When Ta2VRu [P4/mmm, No. 123] is calculated with r²SCAN, the imaginary dielectric function ε_2 (interband only) at 3 eV is 20 and the imaginary dielectric function ε_2 (interband only) at 5 eV is 15.

We ran r²SCAN on SrIr5Zn7 [Imm2, No. 44] and found that its imaginary dielectric function ε_2 (interband only) at 3 eV is 11 and its imaginary dielectric function ε_2 (interband only) at 5 eV is 7.1.

We ran r²SCAN on TiTaNi [Fmmm] and found that its imaginary dielectric function ε_2 (interband only) at 3 eV is 17 and its imaginary dielectric function ε_2 (interband only) at 5 eV is 9.8.

When Y4Rh3Ir [P4/mmm, No. 123] is calculated with r²SCAN, the imaginary dielectric function ε_2 (interband only) at 3 eV is 8.1 and the imaginary dielectric function ε_2 (interband only) at 5 eV is 10.